{"formula": "ScGdSi4", "sg": "I-4m2, #119", "xc": "MACE-MPA-0 (machine-learned potential)", "isotropic shear modulus μ (Hill approximation) [GPa]": 22.03, "polycrystalline Young's modulus (Hill) [GPa]": 60.87, "elastic tensor component C11 [GPa]": 106.5, "elastic tensor component C12 [GPa]": 65.94, "elastic tensor component C13 [GPa]": 73.87, "elastic tensor component C33 [GPa]": 139.1}
{"formula": "Al3CuNi4", "sg": "P4/mmm, #123", "xc": "PET-OMat-S (machine-learned potential)", "isotropic shear modulus μ (Hill approximation) [GPa]": 43.58, "polycrystalline Young's modulus (Hill) [GPa]": 120.1, "elastic tensor component C11 [GPa]": 194.9, "elastic tensor component C12 [GPa]": 139.5, "elastic tensor component C13 [GPa]": 161.4, "elastic tensor component C33 [GPa]": 163.8}
{"formula": "CaSrNCl", "sg": "R3m, #160", "xc": "DFT-PBEsol", "isotropic shear modulus μ (Hill approximation) [GPa]": 36.78, "polycrystalline Young's modulus (Hill) [GPa]": 91.08, "elastic tensor component C11 [GPa]": 116.7, "elastic tensor component C12 [GPa]": 34.77, "elastic tensor component C13 [GPa]": 28.97}
{"formula": "MnK2PI", "sg": "Ima2, #46", "xc": "MACE-MPA-0 (machine-learned potential)", "remark": "not the ground state", "isotropic shear modulus μ (Hill approximation) [GPa]": 6.04, "polycrystalline Young's modulus (Hill) [GPa]": 16.33, "Poisson's ratio (Hill)": 0.351, "polycrystalline longitudinal sound velocity [km s⁻¹]": 3.009, "transverse sound velocity vt of the polycrystalline aggregate [km s⁻¹]": 1.441, "Debye temperature from elastic constants [K]": 150.1}
{"formula": "3R-WS2", "xc": "GFN1-xTB (tight binding)", "isotropic shear modulus μ (Hill approximation) [GPa]": 38.52, "polycrystalline Young's modulus (Hill) [GPa]": 95.81, "elastic tensor component C11 [GPa]": 207.3, "elastic tensor component C12 [GPa]": 39.98, "elastic tensor component C13 [GPa]": 15.40, "expt.": "WS2 (P63/mmc): Young's modulus 302.4 GPa (monolayer)"}
{"formula": "Cu4Ag2Ni", "sg": "I4mm, #107", "xc": "EAM (force field)", "remark": "doubtful: it relaxed to a cell whose proportions differ from the given one's by over 8%", "isotropic shear modulus μ (Hill approximation) [GPa]": 30.94, "polycrystalline Young's modulus (Hill) [GPa]": 84.91, "elastic tensor component C11 [GPa]": 139.9, "elastic tensor component C12 [GPa]": 75.03, "elastic tensor component C13 [GPa]": 115.3, "elastic tensor component C33 [GPa]": 153.3}
{"formula": "CuAl3", "sg": "Pm-3m", "xc": "EAM (force field)", "isotropic shear modulus μ (Hill approximation) [GPa]": 75.33, "polycrystalline Young's modulus (Hill) [GPa]": 198.9, "structural energy difference relative to the Cmmm form [meV/atom]": -35.18, "Poisson's ratio (Hill)": 0.320, "polycrystalline longitudinal sound velocity [km s⁻¹]": 8.071, "transverse sound velocity vt of the polycrystalline aggregate [km s⁻¹]": 4.150}
{"formula": "SnGeSi2O8", "sg": "Cmm2", "xc": "SevenNet-l3i5+D3(BJ) (machine-learned potential)", "isotropic shear modulus μ (Hill approximation) [GPa]": 139.2, "polycrystalline Young's modulus (Hill) [GPa]": 347.9, "Poisson's ratio (Hill)": 0.250, "polycrystalline longitudinal sound velocity [km s⁻¹]": 8.651, "transverse sound velocity vt of the polycrystalline aggregate [km s⁻¹]": 4.996, "Debye temperature from elastic constants [K]": 784.7}